Zr$_5$NiZn$_4$ [P4/mmm], (101) face, 9.6 Å thick film | LDA (remark: doubtful: it includes the strain energy of another functional's geometry) | specific surface energy 2.04 J/m2
VRuIr$_6$ [P4/mmm] | PBEsol | density of states N(E) averaged over approximately E$_F$ ± 0.4 eV 0.911 states/eV per atom
ordered Hg$_{0.5}$Zn$_{0.5}$Se [I-42d] | PET-OMat-S (machine-learned potential) | elastic stiffness coefficient c$_{44}$ 28.13 GPa | ν$_{VRH}$ 0.318 | longitudinal wave speed c$_L$ in a polycrystal 3.383 km/s | isotropic aggregate V$_S$ 1.748 km/s | Debye temperature Θ$_D$ from the average sound velocity 194.4 K
Mg$_5$PbGe$_6$O$_{18}$ [C2/c], two solute atoms far from each other | OFR2 (remark: doubtful: it includes the strain energy of another functional's geometry) | E$_{int}$ of the pair (< 0 for attraction) -0.307 eV
NbVP [P31m], Mn substituting for V, 1 in 9 | AM05 (remark: doubtful: it includes the strain energy of another functional's geometry) | substitution energy E$_{sub}$ 0.21 eV
ordered In$_{0.625}$Ga$_{0.375}$As$_{0.375}$Sb$_{0.625}$ [Cm], neutral As vacancy (site 3 of 3), pure-element reservoirs, 32-atom supercell | PET-MAD-S 1.6 (machine-learned potential) | formation energy 2.73 eV
K$_2$NaSbO$_4$ [I-4], (100) face, 12.2 Å thick film | HSE06 | computed energy gap 4.27 eV
Co2Ni3As2 [Ibam], (110) surface, 10.0 Å film | r²SCAN | density of states N(E) averaged over approximately E$_F$ ± 0.2 eV 0.921 states/eV per atom
Ca$_2$W$_2$N$_5$ [C2/m], (001) face, 22.8 Å thick film | HSE06 (remark: doubtful: it includes the strain energy of another functional's geometry) | specific surface energy 0.75 J/m2
La$_3$Y$_2$Au$_3$, (001)-cut slab, about 11 Å thick, orientation given in the ordered crystal's axes, with scandium in place of the outermost yttrium | LDA | density of states N(E) averaged over approximately E$_F$ ± 0.2 eV 1.665 states/eV per atom
MgSO$_4$ [Pmn2$_1$], Mg-site Ag, 1/4 substitution | PBEsol (remark: doubtful) | total spin magnetic moment of the cell 0.500 μB | maximum local spin moment 0.237 μB
ordered YTe$_{0.5}$S$_{0.5}$ [P6$_3$/mmc], (11-20) face, 8.0 Å thick film | r²SCAN+SOC | work function 2.98 eV
BaSI [C2/m], (010) face, 6.4 Å thick film | HSEsol+SOC | VBM depth below vacuum 5.36 eV
D024 TiPd$_3$, Ti-site Fe (site 2 of 2), 1/12 substitution | r²SCAN | unit cell dimension a 5.508 Å | c lattice constant 8.970 Å | average distance from the dopant site to its 12 nearest neighbors 2.763 Å | ΔV$_{atom}$/V$_{atom}$ -0.183 %
ordered ZrSe$_{1.5}$Te$_{0.5}$ [C2/m], 2D sheet, 2-layer-thick film | MS-B86bl | E$_{vac}$ − E$_{CBM}$ 4.93 eV
YAuIn [P31m], neutral Au vacancy (next to 6 In and 3 Y), 27-atom cell, from the pure elements | PBEsol | formation energy 1.61 eV